Q: What does one-shot HSE06 on r²SCAN+rVV10 orbitals and geometries give for a polar o-phase (Pca21) HfO2 (101) film with 8 layers of metal ions and vacuum on both sides (polar axis c, with 3 HF taken up on each face per 36 Å² cell) (remark: not checked against measurements; includes the effect of the field from its faces' net charge; it may have no barrier to the lower form; only metastable)?
A: The surface excess energy per unit area relative to the parent crystal and gaseous HF at 0 K, averaged over both sides is -0.614 J/m² and the energy with respect to the bulk monoclinic (P21/c) phase and isolated HF at 0 K is -102.4 meV per cation.

Q: What does HSE06-D3(BJ)//r²SCAN+rVV10 with a ωB97M-V cluster correction give for the reaction O-Ti(C5Me5)(OMe)2* + H2O → O-Ti(C5Me5)(OH)(OMe)* + MeOH (co-reactant's ligand exchange; following O-H* + Ti(C5Me5)(OMe)3 → O-Ti(C5Me5)(OMe)2* + MeOH; the grafted Ti is bonded to one O of the surface) on α-cristobalite SiO2(101) with 4.9 single silanols per nm² (1.63 nm² cell) (remark: r2SCAN+rVV10 missed its lab check on barriers)?
A: The E_act (adsorbed reactants → TS) is 0.86 eV, the TS energy relative to isolated reactants is 0.17 eV, the activation barrier for the reverse reaction, starting from the adsorbed products is 0.13 eV and the overall kinetic barrier (largest E_later − E_earlier over all pairs of states, counting desorption) is 0.86 eV.

Q: What does HSE06 band edges on the r²SCAN+rVV10 line-up give for a shorted capacitor of tetragonal (P4mm) PbZr0.5Ti0.5O3 (001) between Ir(001) electrodes (17 cation planes thick, ending in PbO, ordered alloy, fcc Ir strained to fit the film, abrupt single-domain model) (remark: this method missed its lab check)?
A: The electron Schottky barrier height with polarization pointing away from the interface is 1.67 eV, the conduction-band offset from the electrode Fermi level (P toward the interface) is 1.78 eV, the hole SBH at the interface on the tail side of the polarization vector is 1.86 eV and the Schottky barrier for holes ΦBp (P toward the contact) is 1.75 eV.

Task: estimate the HSE06 result for the Zr_Y–Al_Y pair in cubic yttrium sesquioxide (in its lowest form at each charge) (remark: not checked against measurements).
Answer: trace of the relaxation volume tensor for q = +2, EF at the VBM -17.9 Å³ and defect relaxation volume in charge state +2 at EF = E_CBM -8.6 Å³